Calculated properties

| Formula | Symmetry | System | Method | Result |
|---|---|---|---|---|
| MgNiIn4Al4F30 | #2 | spin-restricted | r2SCAN+rVV10 | E_f -3.20 eV atom⁻¹ |
| Mn4FeGe3 | P-31m | (0001) surface | DFT-r2SCAN | WF 4.14 eV |
| KSr7Ir4Ta4O24 | #146 | - | DFT-r2SCAN | ρ_calc 8.34 g cm⁻³; energy relative to the most stable decomposition products 10 meV atom⁻¹; cohesive energy (E_coh) 6.16 eV atom⁻¹; density of states at the Fermi level 0.28 per eV per atom |
| Mo9S26 | #8 | - | r2SCAN+rVV10 | ρ_calc 3.46 g cm⁻³; energy relative to the most stable decomposition products 34 meV atom⁻¹; cohesive energy (E_coh) 4.54 eV atom⁻¹ |
| MgSnN2 | Pna21 | - | r2SCAN+rVV10 | volume 13.8 A^3/atom |
| CoNiSi2 | #4 | - | a learned potential | energy difference E(lowest other structure found) − E(crystal) with both relaxed by an ML potential instead of DFT 54 meV atom⁻¹ |
| BiTe2O5I | #38 | Sb_{Te} | the study of a defect (r2SCAN, against HSE06's band edges) | mid-gap defect formation energy in the most favourable chemical-potential limit 0.68 eV |
| LiSc2HfTiN5 | P41 | - | DFT-HSE06 | E_f -1.75 eV atom⁻¹ |